Crystal  Space group  System  Method  Remark  Result
ZrPtS₄  No. 10  under uniaxial strain of +1% in the [010] direction  PBE+D3(BJ)  -  directional harmonic mean hole mass ⟨1/mh*⟩⁻¹ 0.513 mₑ; strain energy Es 0.885 meV/atom; uniaxial tensile stress (negative in compression) 1.475 GPa
AlInO3  R-3c  on the lattice of ScInO3  DFT (PBE)  -  directional harmonic mean hole mass ⟨1/mh*⟩⁻¹ 0.487 mₑ
Zr₃HfO₈  No. 215  -  DFT (PBE)  doubtful  directional harmonic mean hole mass ⟨1/mh*⟩⁻¹ 2.386 mₑ
Sn₃N₄ (tin(IV) nitride)  No. 220  -  DFT (PBE)  doubtful: the gap is so narrow that the bands may be inverted  directional harmonic mean hole mass ⟨1/mh*⟩⁻¹ 1.990 mₑ
anhydrite (CaSO4)  Cmcm  +1.6% uniaxial strain along [100], other dimensions held  DFT (PBEsol)  doubtful  directional harmonic mean hole mass ⟨1/mh*⟩⁻¹ 4.106 mₑ
Na2H2OS  Pm  -  DFT (PBEsol)  doubtful  directional harmonic mean hole mass ⟨1/mh*⟩⁻¹ 1.253 mₑ
Cd₃Mg₄S₄Se₃  No. 160  -  LAK  doubtful: the differences between the cells may be largely numerical noise or rounding  directional harmonic mean hole mass ⟨1/mh*⟩⁻¹ 0.546 mₑ
Rb3LiGe4  Pnma  on the lattice of K3LiGe4  PBE+D3(BJ)  doubtful  directional harmonic mean hole mass ⟨1/mh*⟩⁻¹ 0.604 mₑ
CdZnP2S6  C2  +2% biaxial strain in the (001) plane  PBE+D3(BJ)  doubtful  directional harmonic mean hole mass ⟨1/mh*⟩⁻¹ 0.893 mₑ
theta-aluminum oxide  -  +2% equibiaxial strain in (001)  revPBE+D3(BJ)  -  directional harmonic mean hole mass ⟨1/mh*⟩⁻¹ 4.015 mₑ; strain energy Es 9.294 meV/atom; average in-plane stress (tensile positive) 7.853 GPa
KScTi₂O₆  No. 38  at the lattice parameters of KScZr₂O₆  LAK  -  directional harmonic mean hole mass ⟨1/mh*⟩⁻¹ 1.858 mₑ
Pb₂TiSnO₆  No. 38  -  TPSS  doubtful: the cell's symmetry or starting geometry may have kept it from a lower structure  directional harmonic mean hole mass ⟨1/mh*⟩⁻¹ 0.621 mₑ
Al₄P₃As  No. 115  +1.5% equibiaxial strain in (001)  DFT (PBE)  -  directional harmonic mean hole mass ⟨1/mh*⟩⁻¹ 0.324 mₑ; strain energy Es 3.517 meV/atom; average in-plane stress (tensile positive) 1.754 GPa
Ba₃SnTa₂O₉  No. 164  -  r2SCAN meta-GGA  -  directional harmonic mean hole mass ⟨1/mh*⟩⁻¹ 0.515 mₑ
ferroelectric orthorhombic hafnia  -  -  rev-vdW-DF2  -  directional harmonic mean hole mass ⟨1/mh*⟩⁻¹ 1.794 mₑ
Ba₂YInSe₅  No. 36  -0.5% equibiaxial strain in (001)  DFT-LDA  -  directional harmonic mean hole mass ⟨1/mh*⟩⁻¹ 0.441 mₑ